Simulation summary

PBEsol run on Sn2Ge3Se5 (C2/m) finished: shortest distance from Sn to its first shell of neighbours = 2.861 Å, longest distance from Sn to its first shell of neighbours = 2.962 Å